Computed values

Q: What does ωB97M-V/SMD//B3LYP-D4 give for the second transition state in the aqueous cleavage of the Al-O bond of Al(OH)2(H2O)-OAl(OH)2(H2O) (a cluster model of Al2O3) by oxalic acid (3 further explicit waters, etchant at 1 mol/L, a path on which the metal first binds the new group; at this point: Al-O forms)?
A: The WBI(Al–O_leaving) is 0.46, the partial charge on the central Al from IAO population analysis is 1.55 e, the net atomic charge of the leaving O from IAO population analysis is -0.91 e and the Wiberg bond index (WBI) for the incipient Al–O bond is 0.04.

Task: estimate the HSE06-D3(BJ) on r²SCAN+rVV10 geometries result for a HfS2-supported HfSSe layer (S-Hf-Se bottom to top) under the AbC AbC → AbC BcA sliding transition (stacking order: bottom → top, anions: uppercase, in-plane lattices: strained to match) (remark: not checked against measurements).
Answer: change in the electrostatic potential jump, upper minus lower vacuum -4.1 mV and reversible 2D polarisation P_⊥ (half the absolute change in perpendicular dipole moment per unit area) 0.018 pC/m

Q: What does hybrid DFT (HSE06) give for the barium–vacancy complex (Ba_Hf–V_O) in monoclinic hafnium oxide (charge +1, spin 1/2, on the O site with 3 Hf at a mean 2.08 Å, about C1 symmetry, nucleus: Hf with 7 O at 2.05 to 2.19 Å, 2.07 Å from the atom with the most spin) (remark: this charge is never the stable one; the isotropic part lacks core polarization)?
A: The smallest-magnitude principal value of the ¹⁷⁷Hf hyperfine tensor is -24.2 MHz, the intermediate-magnitude principal value of the ¹⁷⁷Hf hyperfine tensor is -25.8 MHz and the largest-magnitude principal value of the ¹⁷⁷Hf hyperfine tensor is -26.6 MHz.

Q: What does DFT (r2SCAN) give for a single O atom inserted into amorphous ZrB2 (in one cell, at the highest saddle of the easiest endless path, with nearby atoms B 1.42, Zr 2.08, Zr 2.09, Zr 2.65 Å away) (remark: a learned potential made the glass)?
A: The imaginary mode frequency of O, lowest of three, host atoms frozen is 151 cm⁻¹, the frequency of the second-lowest of the three oxygen vibrational modes with the host held fixed is 542 cm⁻¹ and the vibrational frequency ν_max of O (highest of 3 modes, fixed host) is 774 cm⁻¹.

Task: estimate the rev-vdW-DF2 result for an ordered monolayer of the phosphonic acid C12H27O3P (R-PO(OH)2 → RPO3H* + ½ H2, R = dodecyl) on clean (110) facet of NiAl (4.33 molecules/nm², 1 per cell) (remark: this kind of calculation missed its lab check; such tilts were far too large).
Answer: tail tilt angle θ from the surface normal 38 degrees

Task: estimate the ωB97M-V//ωB97X-D3(BJ) result for the gas-phase formation of SiH2ClOC(CH3)(O) and HCl from SiH2Cl2 and CH3C(O)OH by protonolysis (remark: this method missed its lab check on activation energies).
Answer: 298 K activation enthalpy for the singlet channel measured from the separated-reactant asymptote 46.3 kJ/mol

Q: What does PBE0-D3(BJ)//ωB97X-D3(BJ) give for the reactant complex of the gas-phase protolysis Si(OCH3)(OH)3 + H2O → Si(OH)4 + CH3OH (singlet) (remark: not checked against measurements)?
A: The enthalpy change from the free reactants at 298 K is -32.3 kJ/mol.

Q: What does hybrid DFT (HSE06) give for a Si dangling bond (backed by three Si, a centre of the Pb family) with added OH near the interface of SiO2/Si0.75Ge0.25(110) strained to Si (at a depth of 1.0 Å in the Si0.75Ge0.25 from interface 1) (remark: one site in one model; the site was built around H, so may be tight; a lower structure may be missing; its depth differs with its charge; not checked against measurements)?
A: The energy of the passivation reaction with O2 and H2 molecules as atom reservoirs, Fermi level at the mid-gap of Si0.75Ge0.25, exothermic < 0 is -4.18 eV and the defect passivation reaction energy from H2O evolving 1/2 H2, exothermic negative, E_F at midgap of Si0.75Ge0.25 is -1.56 eV.